First-principles data

| Crystal | System | Theory | Remark | ¹⁷O quadrupole coupling C_Q (eQV_zz/h) [MHz] |
|---|---|---|---|---|
| low-density a-InGaZnO4 (ρ = 5.53 g/cm³) | O atom (bonded to 1 Ga and 2 Zn at 1.84 to 1.95 Å), quenched, defect-free, sample ID 8 | r²SCAN with semicore states | such values missed their lab check; a learned potential made the glass | 5.61 |